compound; system; method; remark; reaction energy of the ligand's uptake [eV]
bare a-Al2O3; reaction AlCl3* + TMEDA(g) → AlCl3(TMEDA)* (TMEDA = tetramethylethylenediamine) at a top Al atom (originally bonded to 3 O), cell area 1.11 nm²; r²SCAN+rVV10; "not checked against measurements; a state may be metastable; one patch of a glass that a learned potential made"; -1.11